DFT results

Indium replacing germanium (In_{Ge}) (site 4 of 5) in SnGe₉ [Cm] (1 out of 27) was studied in WC (remark: doubtful: it includes the strain energy of another functional's geometry), where its substitution energy equals 0.51 eV.
Within MEAM (force field), MnCo₄ [I4/m] is found to have an elastic constant C44 of 91.21 GPa, a Poisson's ratio (Hill average) of 0.327, a longitudinal speed of sound in a polycrystal of 5.763 km/s, a transverse speed of sound in a polycrystal of 2.921 km/s and an elastic Debye temperature of 436.3 K.
Within GGA-PBEsol, iron replacing vanadium (Fe_{V}) in L10 VRh (1 out of 16) is found to have a density of states within about 0.4 eV of the Fermi level of 1.038 states/eV per atom, a net spin moment of the cell of 0.006 μB and a largest spin moment on one atom of 1.369 μB.
A neutral calcium antisite on the antimony site (Ca_{Sb}) in Ca₃Bi₂Sb [P3̄1m] (36-atom simulation cell, with respect to the elemental phases) was studied in SOGGA (remark: doubtful: it includes the strain energy of another functional's geometry), where its formation energy equals 0.70 eV.
Within PET-OMat-S (machine-learned potential), a neutral nitrogen monovacancy (V_{N}) (next to 2 Hf and 4 Zr) in HfZrCN [P4mm] (48-atom simulation cell, with respect to the elemental phases) is found to have a formation energy of 3.59 eV.
Within HISS, the BaTaRhO₆ (112̄0) surface [P312] (t_film = 7.9 Å) is found to have a magnetic moment of 0.07 μB per atom.
Palladium replacing tantalum (Pd_{Ta}) (site 1 of 2) in β-BiTaO₄ (1 out of 4) was studied in r²SCAN, where its net spin moment of the cell equals 1 μB and its largest spin moment on one atom equals 0.250 μB.
Pt₄Pd₅Ge₄ [I4/m] was studied in PET-OMat-S (machine-learned potential), where its elastic constant C44 equals 42.10 GPa, its Poisson's ratio (Hill average) equals 0.442, its longitudinal speed of sound in a polycrystal equals 3.608 km/s, its transverse speed of sound in a polycrystal equals 1.166 km/s and its elastic Debye temperature equals 157.9 K.
Within HSE, TlNbOF₄ [C2] (remark: doubtful: it includes the strain energy of another functional's geometry) is found to have a formation energy of -2.85 eV per atom.
Within r2SCAN+SOC, zirconium replacing tantalum (Zr_{Ta}) in TaNbW₄ [P3̄m1] (1 out of 6) (remark: doubtful: it includes the strain energy of another functional's geometry) is found to have a substitution energy of 0.85 eV.
Within HSE, the BaIrGeO₆ (112̄0) surface [P312] (t_film = 5.1 Å) (remark: not the ground state) is found to have an ionization energy of 7.37 eV.
The (11-20) surface of CaHgBr2 [R-3m] (6.2 Å film) was studied in MS-PBEl, where its electron affinity equals 1.79 eV.
Iron replacing indium (Fe_{In}) in β-InSe (1 out of 16) was studied in HSE06+D3(BJ), where its substitution energy equals 1.06 eV.
A neutral indium monovacancy (V_{In}) in InAl₃P₄ [P4̄m2] (64-atom simulation cell, with respect to the elemental phases) was studied in r2SCAN+D3(BJ)-ATM, where its formation energy equals 4.53 eV.
Within HSE, In substituting for Ge (site 3 of 3) in K2Cu3Ge5O14 [P-1] (1 in 5) is found to have a calculated gap between filled and empty levels of 0.930 eV, a net spin moment of the cell of 2 μB and a largest spin moment on one atom of 0.754 μB.
Within r²SCAN, the TaCo (010) surface [Cmcm] (t_film = 8.3 Å) is found to have a work function of 3.84 eV.
Nitrogen replacing selenium (N_{Se}) (site 2 of 3) in Y₆AsSe₅ [C2/m] (1 out of 15) was studied in BEEF-vdW (remark: doubtful: it includes the strain energy of another functional's geometry), where its substitution energy equals 0.49 eV.
the Pt₅Zn (110) surface [P4/mmm] (t_film = 9.7 Å) was studied in HSE (remark: doubtful), where its density of states within about 0.2 eV of the Fermi level equals 0.685 states/eV per atom.
Within HSE, the Rb₂RuCl₄Br₂ (100) surface [I4/mmm] (t_film = 10.7 Å) is found to have an ionization energy of 7.07 eV.
Li₃IrO₄ [P1̄] was studied in r²SCAN, where its lattice constant a equals 3.057 Å, its lattice constant b equals 4.987 Å and its lattice constant c equals 5.058 Å.
Within r²SCAN, the (0001) surface of MgNi3 [P63/mmc] (8.2 Å film) is found to have a surface energy of 1.74 J/m².
Lithium replacing copper (Li_{Cu}) in Cu3Au-type PtCu₃ (1 out of 24) was studied in SOGGA, where its substitution energy equals -0.37 eV.
Within GGA-PBEsol, BaPdCuGa [R3m] is found to have a volume of 22.6 Å³ per atom.
Within r2SCAN+rVV10, Ni₃GaTe₂ [P6₃/mmc] is found to have a formation energy of -0.31 eV per atom.
FeCo₅Ni₆ [Immm] was studied in r²SCAN, where its formation energy equals -0.05 eV per atom.
Within PET-OMAD-S (machine-learned potential), the (111) surface of Rh3Sn [Pm-3m] (4.5 Å film) is found to have a surface energy of 1.61 J/m².
alpha-quartz SiO₂ [P3₂21] was studied in HSE06@PBE, where its calculated widest gap near the Fermi level equals 7.794 eV and its calculated gap between filled and empty levels equals 7.794 eV. When it is measured, the band gap is 9.0 eV (quartz, approximate).
Hf substituting for La (7-fold site) in La2SiO5 [P21/c] (1 in 8) was studied in GGA-PBEsol (remark: doubtful: two programs disagree under PBEsol), where its substitution energy equals 2.40 eV.
MgY₂Rh [P4/mmm] was studied in optB88-vdW, where its density of states within about 0.4 eV of the Fermi level equals 0.777 states/eV per atom.
Ti substituting for Hg in stannite Cu2HgSiTe4 [I-42m] (1 in 4) was studied in r²SCAN, where its net spin moment of the cell equals 1.988 μB and its largest spin moment on one atom equals 1.595 μB.
PbCdI₄ [C2/m] was studied in r2SCAN+D3(BJ), where its formation energy equals -0.96 eV per atom.
NiCu₁₅ [P6̄m2] was studied in HSEsol, where its density of states within about 0.4 eV of the Fermi level equals 0.245 states/eV per atom.